DFT results

formula	symmetry	system	measured	functional	remark	mean electron effective mass [electron masses]
WMoTe4	-	two-dimensional structure, -0.8% biaxial strain in its plane	-	GLLB-SC	-	0.40
RbPbI2Br	Pmmm	-	-	DFT-LDA	-	0.23
Pb5SeTe4	#166	-1.5% uniaxial strain along [11-20]	-	GGA-PBEsol	-	0.12
ZrO2	#29	-	-	LAK	doubtful	2.04
CsLaO2	P63/mmc	-	-	GGA-PBE	-	0.53
SnTiSi2O8	I-4m2	-	-	GGA-PBEsol	-	2.24
GaAlBN3	#156	-	-	GGA-PBE	-	0.36
wurtzite GaAs	-	-	GaAs (F-43m): electron mass = 0.0665 m_e (Gamma valley)	rev-vdW-DF2	doubtful: the gap is so narrow that the bands may be inverted	0.02
Cd2SSe	Cm	+0.5% biaxial strain in the (100) plane	-	GGA-PBE	-	0.09
Mg2Zn3O5	#8	-0.5% biaxial strain in the (001) plane	-	GGA-PBE	-	0.24
Hf2SnSiO8	#119	-3% biaxial strain in the (110) plane	-	GGA-PBEsol	-	0.55
In6Ga2Se5S3	Pm	-1.6% biaxial strain in the (001) plane	-	DFT-LDA	-	0.11
TaVSe5	Pm	+1% biaxial strain in the (001) plane	-	DFT-LDA	doubtful: the gap is so narrow that the bands may be inverted	1.51
GaAl3N4	#8	-1.5% biaxial strain in the (001) plane	-	DFT-LDA	-	0.31
TiO2	#227	-	TiO2 (anatase, I41/amd): electron mass = 1 m_e (approximate)	GGA-PBE	-	0.94
YInTe2Cl2	-	two-dimensional structure, +1.2% biaxial strain in its plane	-	GLLB-SC	-	0.86
SrMgOS	#160	-	-	GGA-PBE	-	0.30
GaInAl2N4	#123	at 4 GPa	-	AM05	-	0.27
Sn3SiO8	#65	+1% uniaxial strain along [001]	-	GGA-PBE	-	0.19
ScGa2AlO6	#146	-1.2% uniaxial strain along [0001]	-	GLLB-SC	-	0.42
InGa3Se3S	P3m1	-	-	PBEsol+D3(BJ)	-	0.11
demicheleite-(I) (BiSI)	#62	-	-	PBE+D3(BJ)	-	0.32
BaSrZr2O6	Cmcm	-1.6% biaxial strain in the (001) plane	-	GGA-PBE	-	0.59
InSe	-	sheet	-	DFT-LDA	-	0.17